At the HSE06 on r2SCAN geometries level, an O atom (bonded to 3 Ga; 3.70 Å from the defect) at interstitial H (charge +1; as a hydroxyl; nearest metals Ga at 2.5 Å, Ga at 2.6 Å, Ga at 2.6 Å, Ga at 2.7 Å and Ga at 3.3 Å) in amorphous ternary oxide containing gallium and zinc in a mole ratio of 5 to 1 (remark: such values missed their lab check; a learned potential made the glass; includes a lasting rearrangement of the glass) shows a quadrupole coupling C_Q of ¹⁷O of 5.24 MHz.
At the LAK on r2SCAN geometries level, an O atom (bonded to 3 In and 1 Zn; 2.98 Å from the defect) at an O vacancy holding two H (charge 0; as two H on metals; the missing O was bonded to 3 In; nearest metals In at 2.0 Å, In at 2.1 Å, In at 2.2 Å, In at 3.3 Å and Zn at 3.3 Å) in amorphous ternary oxide containing indium and zinc in a mole ratio of 5 to 1 (remark: such values missed their lab check; a learned potential made the glass) shows a quadrupole coupling C_Q of ¹⁷O of -2.09 MHz.
At the r²SCAN level, an O atom (bonded to 1 Ga and 3 Zn; 3.36 Å from the defect) (the lower in coupling of 2 such) at an O vacancy (charge +2; the missing O was bonded to 2 Ga and 1 Zn; nearest metals Ga at 1.9 Å, Zn at 2.2 Å, Zn at 3.3 Å, Zn at 3.5 Å and Zn at 3.5 Å) in amorphous ternary oxide containing gallium and zinc in a mole ratio of 1 to 5 (remark: such values missed their lab check; a learned potential made the glass; includes a lasting rearrangement of the glass) shows a quadrupole coupling C_Q of ¹⁷O of -3.64 MHz and a field-gradient asymmetry η of 0.48.
According to r²SCAN, an O atom (bonded to 1 In, 1 Ga and 1 Zn; 2.82 Å from the defect) at an O vacancy holding one H (charge +1; as H on metal; the missing O was bonded to 3 Ga; nearest metals Ga at 1.8 Å, Ga at 2.0 Å, Ga at 2.5 Å, Ga at 3.4 Å and In at 3.6 Å) in amorphous InGaZnO_x (In/Ga/Zn molar ratio 1/4/1) (remark: such values missed their lab check; a learned potential made the glass) has a quadrupole coupling C_Q of ¹⁷O of 5.63 MHz and a field-gradient asymmetry η of 0.84.
According to LAK on r2SCAN geometries, an O atom (bonded to 1 In and 3 Zn; 3.24 Å from the defect) at interstitial H (charge -1; as a hydroxyl; nearest metals Zn at 2.2 Å, Zn at 2.4 Å, Zn at 2.5 Å, Zn at 2.5 Å and Zn at 2.6 Å) in amorphous ternary oxide containing indium and zinc in a mole ratio of 1 to 3 (remark: such values missed their lab check; a learned potential made the glass; it may ionize in a larger cell; metals trap two of the electrons, and in HSE06 such forms are almost never as stable as charge +1) has a quadrupole coupling C_Q of ¹⁷O of 3.05 MHz.
According to r²SCAN, an O atom (bonded to 3 In and 1 Zn; 3.73 Å from the defect) at interstitial H (charge -1; as a hydroxyl; nearest metals In at 2.3 Å, Zn at 2.5 Å, In at 2.5 Å, In at 2.7 Å and Zn at 3.0 Å) in amorphous InGaZnO_x (In/Ga/Zn molar ratio 5/1/3) (remark: such values missed their lab check; a learned potential made the glass; metals trap two of the electrons, and in HSE06 such forms are almost never as stable as charge +1; includes a lasting rearrangement of the glass) has a quadrupole coupling C_Q of ¹⁷O of 4.78 MHz and a field-gradient asymmetry η of 0.64.
According to HSE06 on r2SCAN geometries, an O atom (of a hydroxyl; neighbours Ga at 1.89 Å (which has 4 O), Ga at 2.00 Å (4 O); H at 1.035 Å; 1.03 Å from the defect) at an O vacancy holding two H (charge +2; as one H on metal and a hydroxyl; the missing O was bonded to 3 Ga; nearest metals Ga at 1.8 Å, Ga at 1.8 Å, Ga at 2.3 Å, Ga at 2.9 Å and Ga at 3.3 Å) in amorphous Ga2O3 (remark: such values missed their lab check; a learned potential made the glass) has a quadrupole coupling C_Q of ¹⁷O of 5.42 MHz and a field-gradient asymmetry η of 0.43.
At the HSE06 on r2SCAN geometries level, an O atom (bonded to 4 Zn; 3.11 Å from the defect) at an O vacancy (charge +2; the missing O was bonded to 2 In and 2 Zn; nearest metals Zn at 1.7 Å, In at 2.2 Å, In at 2.3 Å, Zn at 2.9 Å and Zn at 3.2 Å) in amorphous ternary oxide containing indium and zinc in a mole ratio of 1 to 2 (remark: such values missed their lab check; a learned potential made the glass) shows a quadrupole coupling C_Q of ¹⁷O of 2.32 MHz.
According to HSE06 on r2SCAN geometries, an O atom (bonded to 3 Ga at 1.82 to 2.08 Å) in amorphous InGaZnO_x (In/Ga/Zn molar ratio 1/2/1) (melt-quench model no. 6, without defects) (remark: such values missed their lab check; a learned potential made the glass) has a quadrupole coupling C_Q of ¹⁷O of 5.38 MHz.
According to HSE06 on r2SCAN geometries, an O atom (bonded to 2 In and 2 Zn; 2.93 Å from the defect) at interstitial H (charge +1; as a hydroxyl; nearest metals Zn at 2.3 Å, Zn at 2.3 Å, Zn at 2.6 Å, In at 2.6 Å and In at 2.8 Å) in amorphous ternary oxide containing indium and zinc in a mole ratio of 1 to 1 (remark: such values missed their lab check; a learned potential made the glass) has a quadrupole coupling C_Q of ¹⁷O of 2.88 MHz.
According to LAK on r2SCAN geometries, an O atom (bonded to 3 Ga; 3.65 Å from the defect) at an O vacancy (charge +2; the missing O was bonded to 2 Ga and 1 Zn; nearest metals Ga at 2.0 Å, Ga at 2.4 Å, Zn at 2.7 Å, Ga at 3.5 Å and Ga at 3.7 Å) in amorphous ternary oxide containing gallium and zinc in a mole ratio of 1 to 1 (remark: such values missed their lab check; a learned potential made the glass) has a quadrupole coupling C_Q of ¹⁷O of -2.32 MHz.
At the LAK on r2SCAN geometries level, an O atom (bonded to 2 In and 2 Zn; 3.87 Å from the defect) at interstitial H (charge -1; as H on metal; nearest metals Ga at 1.7 Å, In at 1.9 Å, Ga at 2.8 Å, Ga at 3.0 Å and Ga at 3.0 Å) in amorphous InGaZnO_x (In/Ga/Zn molar ratio 2/3/1) (remark: such values missed their lab check; a learned potential made the glass; usually not the lowest form at this charge) shows a quadrupole coupling C_Q of ¹⁷O of -2.78 MHz.